B on Si's site next to S on Si's site in diamond cubic Si (Fd-3m) (charge 0, spin 1/2, about C3v symmetry, nucleus: S with 3 Si at 2.32 to 2.33 Å, part of the defect, 3.06 Å from the atom with the most spin) was studied in HSE (remark: probably depends on the cell's size; the isotropic part lacks core polarization), where its isotropic ³³S hyperfine coupling a equals 144 MHz and its axial ³³S hyperfine coupling b (A∥ = a + 2b) equals -0.73 MHz.

Substitutional S on the O site (SO) in m-HfO₂ (charge -1, spin 1/2, on the O site with 3 Hf at a mean 2.08 Å, about C1 symmetry, nucleus: S with 3 Hf at 2.37 to 2.52 Å and 2 O at 2.66 to 2.70 Å, part of the defect, 2.39 Å from the atom with the most spin) was studied in r2SCAN on HSE06 geometries (remark: the isotropic part lacks core polarization), where its isotropic ³³S hyperfine coupling a equals -2.80 MHz and its axial ³³S hyperfine coupling b (A∥ = a + 2b) equals -0.15 MHz.